Calculated properties

At the optPBE-vdW level, Sr2HFCl2 (space group P-4m2) shows a computed bandgap energy of 4.48 eV.
At the HSE06 hybrid DFT level, CuInAl3GaO8 (space group R3m) shows a computed bandgap energy of 1.45 eV.
At the r2SCAN meta-GGA level, CoB (space group Pnma) shows an average DOS within approximately ±0.2 eV of the Fermi level of 0.191 states/eV per atom.
According to PET-OMat-S (machine-learned potential), LaPd4Zn (space group Cmmm) (-1.5% equibiaxial strain in (100)) has a strain energy of 5.178 meV per atom and an average in-plane stress (σxx + σyy)/2 (tensile > 0) of -3.036 GPa.